With DFT-PBE, we obtain for monoclinic TiSi2O6 (space group C2, monoclinic) (under biaxial strain of +1.5% in the (001) plane, other dimensions fixed) an average nearest-neighbor distance ⟨dNN⟩ of 1.654 Å, a shortest O–neighbor distance in the first coordination shell of 1.630 Å and a longest O–neighbour distance in the first coordination sphere of 1.821 Å.
With DFT (LDA), we obtain for a freestanding sheet of Bi2Te2Se (isotropic in-plane strain of +0.75%) an average nearest-neighbor distance ⟨dNN⟩ of 3.016 Å, a vertical distance between the top and bottom atoms of 7.098 Å, a shortest Se–neighbor distance in the first coordination shell of 3.049 Å and a longest Se–neighbour distance in the first coordination sphere of 3.049 Å.
Calculations on SrCaSn2O6 (space group P4/mmm) (on the lattice of SrCaRu2O6) with DFT-PBE yield an average nearest-neighbor distance ⟨dNN⟩ of 2.135 Å and a mean Sn-site bond distance (CN = 6) of 1.974 Å.
Calculations on AgGaSeTe (space group P3m1) (on the lattice of AuGaSeTe) with DFT-PBEsol yield an average nearest-neighbor distance ⟨dNN⟩ of 2.484 Å and a mean Ag-site bond distance (CN = 4) of 2.605 Å.
With DFT-PBEsol, we obtain for inverse spinel cadmium indate (space group Imma, orthorhombic) (under biaxial strain of +1.5% in the (001) plane, other dimensions fixed) an average nearest-neighbor distance ⟨dNN⟩ of 2.142 Å, a shortest Cd–neighbor distance in the first coordination shell of 2.299 Å and a longest Cd–neighbour distance in the first coordination sphere of 2.343 Å.
With DFT-PBEsol, we obtain for a freestanding sheet of SnSb2S2Te2 (isotropic in-plane strain of -0.5%) an average nearest-neighbor distance ⟨dNN⟩ of 2.854 Å, a vertical distance between the top and bottom atoms of 10.12 Å, a shortest Te–neighbor distance in the first coordination shell of 2.901 Å and a longest Te–neighbour distance in the first coordination sphere of 2.948 Å.
With DFT-PBEsol, we obtain for Rb2Se3 (space group Cmc21) (-2.25% uniaxial strain along [010], other dimensions held) an average nearest-neighbor distance ⟨dNN⟩ of 2.796 Å, a shortest Rb–neighbor distance in the first coordination shell of 3.334 Å and a longest Rb–neighbour distance in the first coordination sphere of 3.893 Å.
Calculations on tetragonal Ag2Cu2SeTe (space group P4mm, tetragonal) (fixed Na2Cu2SeTe cell) with DFT-r2SCAN yield an average nearest-neighbor distance ⟨dNN⟩ of 2.700 Å and a mean Ag-site bond distance (CN = 9) of 2.942 Å.
Calculations on cubic Mn3RhN (space group Pm-3m, cubic) (under biaxial strain of +3.6% in the (001) plane, other dimensions fixed) with DFT-PBEsol (remark: doubtful) yield an average nearest-neighbor distance ⟨dNN⟩ of 2.043 Å, a shortest Mn–neighbor distance in the first coordination shell of 1.853 Å and a longest Mn–neighbour distance in the first coordination sphere of 1.920 Å.
With DFT-PBE, we obtain for Si (space group Ia-3) (+3% biaxial strain in the (001) plane, other dimensions held) an average nearest-neighbor distance ⟨dNN⟩ of 2.353 Å, a shortest Si–neighbor distance in the first coordination shell of 2.353 Å and a longest Si–neighbour distance in the first coordination sphere of 2.461 Å.
With DFT-r2SCAN, we obtain for rhombohedral BaPb3 (space group R-3m, rhombohedral) (under biaxial strain of -2.25% in the (0001) plane, other dimensions fixed) an average nearest-neighbor distance ⟨dNN⟩ of 3.352 Å, a shortest Pb–neighbor distance in the first coordination shell of 3.153 Å and a longest Pb–neighbour distance in the first coordination sphere of 4.075 Å.
With DFT-PBEsol, we obtain for rhombohedral TaNbCo4 (space group R-3m, rhombohedral) (under biaxial strain of +4.5% in the (0001) plane, other dimensions fixed) an average nearest-neighbor distance ⟨dNN⟩ of 2.508 Å, a shortest Nb–neighbor distance in the first coordination shell of 2.769 Å and a longest Nb–neighbour distance in the first coordination sphere of 2.972 Å.
Calculations on rock-salt scandium arsenide (under biaxial strain of +2% in the (001) plane, other dimensions fixed) with DFT-PBE yield an average nearest-neighbor distance ⟨dNN⟩ of 2.744 Å, a shortest As–neighbor distance in the first coordination shell of 2.744 Å and a longest As–neighbour distance in the first coordination sphere of 2.799 Å.
With DFT-PBEsol, we obtain for TiVO4 (space group Pc) (-2.25% uniaxial strain along [010], other dimensions held) (remark: doubtful: the cell's symmetry or starting geometry may have kept it from a lower structure) an average nearest-neighbor distance ⟨dNN⟩ of 1.901 Å, a shortest Ti–neighbor distance in the first coordination shell of 1.935 Å and a longest Ti–neighbour distance in the first coordination sphere of 1.960 Å.
Calculations on Nb2TiVO8 (space group Cm) (+1.5% uniaxial strain along [001], other dimensions held) with DFT (LDA) yield an average nearest-neighbor distance ⟨dNN⟩ of 1.882 Å, a shortest Ti–neighbor distance in the first coordination shell of 1.764 Å and a longest Ti–neighbour distance in the first coordination sphere of 2.328 Å.
Calculations on orthorhombic Hf3WO8 (space group Cmmm, orthorhombic) (under biaxial strain of -1.5% in the (001) plane, other dimensions fixed) with DFT-PBE yield an average nearest-neighbor distance ⟨dNN⟩ of 2.035 Å, a shortest Hf–neighbor distance in the first coordination shell of 2.049 Å and a longest Hf–neighbour distance in the first coordination sphere of 2.102 Å.
With DFT-PBEsol, we obtain for a sheet of ScAsSe2Te (on the lattice of ScSbSe2Te) an average nearest-neighbor distance ⟨dNN⟩ of 2.748 Å, a vertical distance between the top and bottom atoms of 6.312 Å and a mean As-site bond distance (CN = 6) of 2.768 Å.
With DFT-r2SCAN, we obtain for rhombohedral MgGeO3 (magnesium metagermanate) (space group R32, rhombohedral) (under biaxial strain of +1.6% in the (11-20) plane, other dimensions fixed) an average nearest-neighbor distance ⟨dNN⟩ of 1.939 Å, a shortest Mg–neighbor distance in the first coordination shell of 1.989 Å and a longest Mg–neighbour distance in the first coordination sphere of 2.223 Å.
With DFT-PBE, we obtain for LiAuB2C2 (space group P-3m1) (on the lattice of LiAgB2C2) an average nearest-neighbor distance ⟨dNN⟩ of 1.910 Å and a mean Au-site bond distance (CN = 18) of 2.832 Å.
With PBE+D3(BJ), we obtain for ScB3N4 (space group P-6m2) (on the lattice of AlB3N4) an average nearest-neighbor distance ⟨dNN⟩ of 1.563 Å and a mean Sc-site bond distance (CN = 3) of 1.563 Å.
With DFT-PBE, we obtain for Ni3Au2Cd3 (space group Pmmm) (+3.38% shear strain between [100] and [001]) an average nearest-neighbor distance ⟨dNN⟩ of 2.722 Å, a shortest Ni–neighbor distance in the first coordination shell of 2.679 Å and a longest Ni–neighbour distance in the first coordination sphere of 2.959 Å.
Calculations on cubic Nb6InGa (space group Pm-3, cubic) (fixed Nb6InSn cell) with DFT-PBEsol yield an average nearest-neighbor distance ⟨dNN⟩ of 2.651 Å and a mean Ga-site bond distance (CN = 12) of 2.922 Å.
With DFT-PBEsol, we obtain for monoclinic Co3Fe (space group C2/m, monoclinic) (under biaxial strain of +2.4% in the (001) plane, other dimensions fixed) an average nearest-neighbor distance ⟨dNN⟩ of 2.464 Å, a shortest Co–neighbor distance in the first coordination shell of 2.449 Å and a longest Co–neighbour distance in the first coordination sphere of 2.545 Å.
Calculations on tetragonal TeO2 (tellurium dioxide) (space group P4_32_12, tetragonal) (under biaxial strain of +1.6% in the (001) plane, other dimensions fixed) with DFT-PBE yield an average nearest-neighbor distance ⟨dNN⟩ of 1.908 Å, a shortest O–neighbor distance in the first coordination shell of 1.908 Å and a longest O–neighbour distance in the first coordination sphere of 1.908 Å.
Calculations on TiCr3O6 (space group R3) (+4.5% shear strain between [1-100] and [0001]) with DFT-PBE yield an average nearest-neighbor distance ⟨dNN⟩ of 1.965 Å, a shortest O–neighbor distance in the first coordination shell of 1.952 Å and a longest O–neighbour distance in the first coordination sphere of 2.131 Å.
Calculations on trigonal Au5Pd3Sn8 (space group P-3m1, trigonal) (under biaxial strain of +1.5% in the (0001) plane, other dimensions fixed) with DFT-r2SCAN yield an average nearest-neighbor distance ⟨dNN⟩ of 2.802 Å, a shortest Au–neighbor distance in the first coordination shell of 2.789 Å and a longest Au–neighbour distance in the first coordination sphere of 2.901 Å.
With DFT-PBEsol, we obtain for orthorhombic RuIr2VO8 (space group Cmm2, orthorhombic) (fixed RuIr2NbO8 cell) an average nearest-neighbor distance ⟨dNN⟩ of 1.959 Å and a mean V-site bond distance (CN = 6) of 1.944 Å.
Calculations on trigonal Rb2SnF6 (rubidium hexafluorostannate) (space group P-3m1, trigonal) (fixed Cs2SnF6 cell) with DFT-PBEsol yield an average nearest-neighbor distance ⟨dNN⟩ of 2.244 Å and a mean Rb-site bond distance (CN = 12) of 3.174 Å.
With DFT-r2SCAN, we obtain for a freestanding sheet of Ge2S3Se (fixed Sn2S3Se cell) an average nearest-neighbor distance ⟨dNN⟩ of 2.497 Å, a vertical distance between the top and bottom atoms of 2.767 Å and a mean Ge-site bond distance (CN = 6) of 2.528 Å.
With DFT (LDA), we obtain for orthorhombic Ga3InN4 (space group Cmmm, orthorhombic) (fixed Sc3InN4 cell) an average nearest-neighbor distance ⟨dNN⟩ of 2.201 Å and a mean Ga-site bond distance (CN = 6) of 2.215 Å.
Calculations on hexagonal NdFeCuSi3 (space group P-6m2, hexagonal) (fixed NdFeAuSi3 cell) with DFT-PBE yield an average nearest-neighbor distance ⟨dNN⟩ of 2.601 Å and a mean Cu-site bond distance (CN = 6) of 2.550 Å.
With DFT-PBE, we obtain for a sheet of In2TeSe (+1% biaxial strain in its plane) an average nearest-neighbor distance ⟨dNN⟩ of 2.788 Å, a vertical distance between the top and bottom atoms of 5.434 Å, a shortest Te–neighbor distance in the first coordination shell of 2.859 Å and a longest Te–neighbour distance in the first coordination sphere of 2.859 Å.